r2SCAN gives GaKAs2O7 in No. 2 a wavenumber of the most intense infrared band of 881 1/cm, an intensity of the strongest IR band of 896 km/mol, a total integrated IR intensity of 5900 km/mol and a maximum polar-mode LO frequency ωLO of 975 1/cm.
r²SCAN + spin-orbit coupling predicts that electrons as charge carriers in Li3VO4·8H2O in No. 1 (remark: The electrons are so heavy that they may hop rather than move in bands, which the calculation assumes) has a S (600 K, doping 1e+18 cm⁻³) of -826 μV/K, a S (600 K, doping 1e+19 cm⁻³) of -627 μV/K, a S (600 K, doping 1e+20 cm⁻³) of -429 μV/K and a S (600 K, doping 1e+21 cm⁻³) of -226 μV/K.
r²SCAN+U gives HfNi2GeO6 in No. 146 (calculated at 600 K) a lattice thermal conductivity κL in the a direction of 5.2 W/m·K, a LTC along the b-axis of 5.2 W/m·K and a lattice thermal conductivity κl in the c direction of 5.5 W/m·K.
r2SCAN predicts that Sr2B5O9(OH)·H2O in No. 1 (remark: without LO-TO splitting) has a highest phonon wavenumber at q = 0 (without LO–TO splitting) of 3803 1/cm.